Computed values

We ran r2SCAN+U on K2Cu3Zn(PO4)3F (space group P21/m) and found that its total magnetic moment per atom is 0.00 μ_B/atom. When Fe4Ni5 (space group I4/mmm) is calculated with r²SCAN, the total magnetic moment per atom is 1.73 μ_B/atom. When Ba3ZrOs2O9 (space group P63/mmc) is calculated with r²SCAN, the total magnetic moment per atom is 0.00 μ_B/atom. We ran r²SCAN on Ti8AlBi2 (space group C2/m) and found that its total magnetic moment per atom is 0.00 μ_B/atom. When Mg2RuPt9 (space group P4/mmm) is calculated with r²SCAN, the total magnetic moment per atom is 0.00 μ_B/atom. When SrRhTeO6 (space group P312) is calculated with r²SCAN, the total magnetic moment per atom is 0.11 μ_B/atom. We ran r²SCAN on Ce4B2N5 (space group C2/m) and found that its total magnetic moment per atom is 0.00 μ_B/atom. When FePt6Al (space group P4/mmm) is calculated with r²SCAN, the total magnetic moment per atom is 0.00 μ_B/atom. We ran r²SCAN on HfNbO4 (space group I41md) and found that its total magnetic moment per atom is 0.00 μ_B/atom. When TaV2AuN (space group P4/mmm) is calculated with r²SCAN, the total magnetic moment per atom is 0.00 μ_B/atom. When Mg14NiMnO16 (space group Pmmm) is calculated with r2SCAN+U, the total magnetic moment per atom is 0.00 μ_B/atom. When Ti6ZnIn (space group P4/mmm) is calculated with r²SCAN, the total magnetic moment per atom is 0.00 μ_B/atom. When Sr2UTiS6 (space group C2/m) is calculated with r²SCAN, the total magnetic moment per atom is 0.20 μ_B/atom. We ran r2SCAN+rVV10 on Gd2Ti2O5Te2 (space group I4/mmm) and found that its total magnetic moment per atom is 0.00 μ_B/atom. We ran r²SCAN on Rb4CePa3O12 (space group Im-3m) and found that its total magnetic moment per atom is 0.00 μ_B/atom. When Hf2CrGe2 (space group P4/mbm) is calculated with r²SCAN, the total magnetic moment per atom is 0.00 μ_B/atom.